Q: What does DFT (r2SCAN) give for TiTa5 [P2_1/m, #11]?
A: The worst-axis resistivity scaling figure of merit ρ0 × λ is 8.21 ×10⁻¹⁶ Ω m².

Task: estimate the DFT (r2SCAN) result for ScTi2Ni4Ge4 [Immm, #71].
Answer: worst-axis resistivity scaling figure of merit ρ0 × λ 30.7 ×10⁻¹⁶ Ω m²

Q: What does DFT (r2SCAN) give for Th3Ga2 [P4/mbm, #127]?
A: The worst-axis resistivity scaling figure of merit ρ0 × λ is 18.9 ×10⁻¹⁶ Ω m² and the transport spin polarisation is 10 %.

Q: What does r2SCAN+rVV10 give for SrIn2NpCl8 [P2/m, #10]?
A: The worst-axis resistivity scaling figure of merit ρ0 × λ is 153 ×10⁻¹⁶ Ω m² and the transport spin polarisation is 81 %.

Task: estimate the DFT (r2SCAN) result for Ti5Ru3 [P4/mmm].
Answer: worst-axis resistivity scaling figure of merit ρ0 × λ 47.1 ×10⁻¹⁶ Ω m²

Q: What does DFT (r2SCAN) give for Fe6CoPd [R-3m, #166]?
A: The worst-axis resistivity scaling figure of merit ρ0 × λ is 14.3 ×10⁻¹⁶ Ω m² and the transport spin polarisation is 88 %.

Task: estimate the DFT (r2SCAN) result for TmNiB4 [Pbam, #55].
Answer: worst-axis resistivity scaling figure of merit ρ0 × λ 34.6 ×10⁻¹⁶ Ω m²

Q: What does r2SCAN+rVV10 give for Ti2PS2 [R-3m, #166]?
A: The worst-axis resistivity scaling figure of merit ρ0 × λ is 74.0 ×10⁻¹⁶ Ω m².

Task: estimate the DFT (r2SCAN) result for Hf2Ni2Al [Cmmm, #65].
Answer: worst-axis resistivity scaling figure of merit ρ0 × λ 18.7 ×10⁻¹⁶ Ω m²

Task: estimate the DFT (r2SCAN) result for Sc7Hf2 [P-31m, #162].
Answer: worst-axis resistivity scaling figure of merit ρ0 × λ 31.8 ×10⁻¹⁶ Ω m²

Task: estimate the r2SCAN+rVV10 result for La4SbAs2Se [P2/m, #10].
Answer: worst-axis resistivity scaling figure of merit ρ0 × λ 32.0 ×10⁻¹⁶ Ω m²

Q: What does DFT (r2SCAN) give for YMgAg4Al2 [R-3m, #166]?
A: The worst-axis resistivity scaling figure of merit ρ0 × λ is 11.4 ×10⁻¹⁶ Ω m².

Q: What does DFT (r2SCAN) give for CaNiPd2Ga4 [R-3m]?
A: The worst-axis resistivity scaling figure of merit ρ0 × λ is 34.9 ×10⁻¹⁶ Ω m².

Task: estimate the r2SCAN+rVV10 result for As10Te3 [R-3m, #166].
Answer: worst-axis resistivity scaling figure of merit ρ0 × λ 135 ×10⁻¹⁶ Ω m²

Task: estimate the DFT (r2SCAN) result for Y4Mg3Pt2 [P2/m].
Answer: worst-axis resistivity scaling figure of merit ρ0 × λ 30.3 ×10⁻¹⁶ Ω m²

Q: What does DFT (r2SCAN) give for HfRhIr [P6_3/mmc, #194]?
A: The worst-axis resistivity scaling figure of merit ρ0 × λ is 17.6 ×10⁻¹⁶ Ω m².

Task: estimate the DFT (r2SCAN) result for Au5Bi [Cmmm, #65].
Answer: worst-axis resistivity scaling figure of merit ρ0 × λ 16.0 ×10⁻¹⁶ Ω m²

Task: estimate the DFT (r2SCAN) result for BaPdCuSi [R3m].
Answer: worst-axis resistivity scaling figure of merit ρ0 × λ 135 ×10⁻¹⁶ Ω m²

Task: estimate the DFT (r2SCAN) result for Ca3HfNb3N8 [R-3m, #166].
Answer: worst-axis resistivity scaling figure of merit ρ0 × λ 32.9 ×10⁻¹⁶ Ω m²

Q: What does DFT (r2SCAN) give for Zr4CoZn [P4/mcc, #124]?
A: The worst-axis resistivity scaling figure of merit ρ0 × λ is 16.5 ×10⁻¹⁶ Ω m² and the transport spin polarisation is 0.0 %.

Task: estimate the r2SCAN+rVV10 result for MnNbS4 [P2/m, #10].
Answer: worst-axis resistivity scaling figure of merit ρ0 × λ 114 ×10⁻¹⁶ Ω m² and transport spin polarisation 44 %

Q: What does DFT (r2SCAN) give for HfAu6In [C2/m, #12]?
A: The worst-axis resistivity scaling figure of merit ρ0 × λ is 37.9 ×10⁻¹⁶ Ω m².

Task: estimate the DFT (r2SCAN) result for Sc3RhGa12 [P4/mmm].
Answer: worst-axis resistivity scaling figure of merit ρ0 × λ 23.4 ×10⁻¹⁶ Ω m²

Task: estimate the DFT (r2SCAN) result for ScRuPtZn [Pmmm, #47].
Answer: worst-axis resistivity scaling figure of merit ρ0 × λ 20.0 ×10⁻¹⁶ Ω m²

Task: estimate the DFT (r2SCAN) result for CoGa2Al6 [P-62m, #189].
Answer: worst-axis resistivity scaling figure of merit ρ0 × λ 20.3 ×10⁻¹⁶ Ω m²

Task: estimate the DFT (r2SCAN) result for DyMn2Ge2 [I4/mmm, #139].
Answer: worst-axis resistivity scaling figure of merit ρ0 × λ 37.8 ×10⁻¹⁶ Ω m²

Q: What does DFT (r2SCAN) give for BaAu4Sn [Cmcm, #63]?
A: The worst-axis resistivity scaling figure of merit ρ0 × λ is 36.5 ×10⁻¹⁶ Ω m².

Q: What does DFT (r2SCAN) give for Ag2Au3Sn2 [C2/m, #12]?
A: The worst-axis resistivity scaling figure of merit ρ0 × λ is 15.2 ×10⁻¹⁶ Ω m².

Task: estimate the DFT (r2SCAN) result for PtAu6Zn10 [P-31m, #162].
Answer: worst-axis resistivity scaling figure of merit ρ0 × λ 16.1 ×10⁻¹⁶ Ω m²

Q: What does DFT (r2SCAN) give for Ti2Cr4Al3C3 [C2/c, #15]?
A: The worst-axis resistivity scaling figure of merit ρ0 × λ is 77.9 ×10⁻¹⁶ Ω m².

Q: What does DFT (r2SCAN) give for HfCoP [P2_1/m, #11]?
A: The worst-axis resistivity scaling figure of merit ρ0 × λ is 53.6 ×10⁻¹⁶ Ω m².

Q: What does DFT (r2SCAN) give for Ca2RhCuIn [Imm2, #44]?
A: The worst-axis resistivity scaling figure of merit ρ0 × λ is 20.9 ×10⁻¹⁶ Ω m².